Compound  Symmetry  Case  lab value  Method  Result
Sc2GeCl2  R-3m, no. 166  -  -  rev-vdW-DF2  calculated band gap 0.00 eV
BaSrSi2O6  C2/c, no. 15  -  -  r²SCAN  volume 14.4 Å³ per atom
GdYCu2Te4  Cccm, no. 66  -  -  r²SCAN  calculated least direct gap 0.40 eV
Ca3Si2B14  I4/mmm, no. 139  NM calculation  -  r²SCAN  density 2.67 g/cm³; cohesive energy 5.73 eV/atom; states at Fermi level 0.09 per eV per atom
MoO(OH)3  P1, no. 1  -  -  r2SCAN+D4  volume 9.6 Å³ per atom
NaLiV2Cl6  R3, no. 146  -  -  r2SCAN+U  lead of parallel spins with both orders on one structure -7.9 meV per magnetic atom; change of the lead of parallel spins for each 1% more volume 1.10 meV per magnetic atom; excess volume of parallel spins over the opposed order 0.51 %; size of the moments with parallel spins over that in the opposed order 1.01; size of the change in the lead of parallel spins for 1% more volume 1.10 meV per magnetic atom; size of the change of volume that would bring the two orders level 5.5 %
MnFeOF3  P-1  -  -  r2SCAN+U  formation energy -2.41 eV per atom
Rb2LiAlH6  P-3m1  -  -  r²SCAN  formation energy -0.36 eV per atom
CsVTe2  I-4m2, no. 119  -  -  PBE  magnetic moment 0.50 μB per atom
Ca4YO(BO3)3  Cm, no. 8  -  density 3.31 g/cm³ (single crystal)  r²SCAN  density 3.29 g/cm³; energy above competing phases 2 meV/atom; cohesive energy 6.54 eV/atom
CPNCl2  P21/m, no. 11  -  -  r2SCAN+D4  formation energy -0.12 eV per atom
Na2Mn3F12  Cmm2, no. 35  -  -  r2SCAN+U  volume 13.0 Å³ per atom